{"formula": "BaWTeO₅F₂", "sg": "#14", "case": "F-on-O antisite (F_O), Wyckoff site 4e at 0.41, 0.25, 0.99, growth conditions giving the lowest defect formation energy", "xc": "r2SCAN with HSE06 band edges", "remark": "further charges may be stable", "energy of formation for net charge +1 with the electron chemical potential at the VBM [eV]": -2.04}